At the PBEsol level, GaAgMg2SeS3 (Cm) shows a computed energy band gap of 1.86 eV.